Simulation summary

- Ti$_3$SrBa$_3$GeO$_{12}$ (P2$_1$): r2SCAN volume 12.4 A^3/atom
- Nb$_2$N$_3$ (Immm): r2SCAN volume 12.1 A^3/atom
- IrMg$_2$Si (P6$_3$/mmc): r2SCAN electron-phonon resistivity at 300 K 8.7 μΩ-cm
- GaHg$_2$AgTe$_4$ (Pmn2$_1$): HSE06 with spin-orbit coupling α$_R$ (CBM, HSE06) 0.35 eV Å, single-axis share of the spin texture at the conduction band minimum in HSE06 53 %, HSE06-calculated overall uniaxial share of spin polarisation at the conduction band edge 53 %, valley splitting at the valence band maximum (HSE06) 0.000 meV, E$_g$^dir − E$_g$ (HSE06+SOC) 0.00 eV